InTi4C2P in No. 187, Ta on the Ti site (site 2 of 2), 1 in every 16 substituted
functional: LDA
density of states N(E) averaged over approximately EF ± 0.4 eV: 0.475 states/eV per atom

K2SrBe2F8 in R-3m, Ga substituting for Be, 1 in 8
functional: MACE-MPA-0 (machine-learned potential)
substitution energy: 4.39 eV

tolovkite (IrSbS), (001) surface plane, d_slab = 6.0 Å
functional: HISS
remark: doubtful: it includes the strain energy of another functional's geometry
surface formation energy: 1.31 J/m^2

TlLa5Se2S2 in No. 8
functional: r2SCAN
density of states N(E) averaged over approximately EF ± 0.4 eV: 0.460 states/eV per atom
formation energy referenced to the I4/m phases of La5TlSe4 and La5TlS4: 6.104 meV atom⁻¹

GaAuPdPt in No. 99
functional: PBEsol+DMFT
largest long-lived d-shell local moment in the paramagnetic state: 0.021 μ_B
highest instantaneous on-site magnetic moment of the d electrons: 0.692 μ_B
quasiparticle mass enhancement: 1.008

PrAsO4 in No. 88
functional: r2SCAN
atomic volume: 12.8 Å³ per atom

NiTi2As in No. 11, (010) surface plane, d_slab = 7.1 Å
functional: PBEsol
density of states N(E) averaged over approximately EF ± 0.2 eV: 1.151 states/eV per atom

wolframite TaInO4, Zn on the In site, 1 in every 4 substituted
functional: r2SCAN
calculated largest gap near EF: 4.221 eV
calculated electronic gap between occupied and empty levels: 0.000 eV

SnZrMg in No. 129, (100) surface plane, d_slab = 10.2 Å
functional: r²SCAN+rVV10
workfunction: 3.92 eV

MgNb2Ir2 in P4/mbm, (100) surface, 3.8 Å film
functional: PBEsol
workfunction: 4.35 eV

Rh3Ti5 in No. 229, Cu on the Rh site, 1 in every 12 substituted
functional: HISS
density of states N(E) averaged over approximately EF ± 0.4 eV: 0.686 states/eV per atom

Ta2Fe3Ga in P63/mmc, Pb substituting for Ga, 1 in 6
functional: PBEsol+DMFT
largest long-lived d-shell local moment in the paramagnetic state: 1.135 μ_B
highest instantaneous on-site magnetic moment of the d electrons: 2.050 μ_B

AgSr2 in No. 12, (110) surface plane, d_slab = 12.0 Å
functional: r2SCAN
calculated Eg: 0.00 eV

Sr2MgV2O8 in R-3m
functional: PBEsol
E_form: -2.72 eV per atom

CsMg2Zn2As3 in Pmmm, Li substituting for Zn, 1 in 8
functional: HSE06
calculated largest gap near EF: 1.577 eV
calculated electronic gap between occupied and empty levels: 0.000 eV

Ca4IrO6 in R-3c, Nb substituting for Ir, 1 in 4
functional: r2SCAN
calculated largest gap near EF: 1.851 eV
calculated electronic gap between occupied and empty levels: 0.000 eV

Au2CuTe4 in No. 12, (001) surface plane, d_slab = 12.1 Å
functional: PBEsol
workfunction: 4.66 eV

B2 RuTi, Rh on the Ru site, 1 in every 16 substituted
functional: r2SCAN
cell length a: 3.067 Å
mean distance between the dopant and its 8 nearest neighbours: 2.675 Å
relative change in volume per atom: -0.022 %

Hg2Cd5Se7 in No. 1, neutral Hg vacancy (site 1 of 2), 28-atom cell, chemical potentials of the pure elements
functional: r2SCAN
formation enthalpy: 2.63 eV

MgZr2Pt in P4mm
functional: PBEsol
remark: without LO-TO splitting
maximum zone-center phonon frequency (no LO-TO splitting): 285 cm-1

C15 Fe2Zr in No. 227, neutral Zr-on-Fe antisite defect, 24-site supercell
functional: PBEsol
average outward displacement of the defect's nearest neighbors: 0.080 Å
largest displacement of a host atom: 0.095 Å

La2UO6 in No. 164, (11-20) surface plane, d_slab = 7.8 Å
functional: r²SCAN+rVV10
electron affinity (EA): 2.99 eV

CoRu3V4 in No. 123, (110) surface plane, d_slab = 10.5 Å
functional: r2SCAN
remark: doubtful
surface formation energy: 2.60 J/m^2

Ag3AuSn2Ti2Te8 in C2
functional: r2SCAN
remark: doubtful: the gap is so narrow that the bands may be inverted
average electron effective mass: 0.66 m_e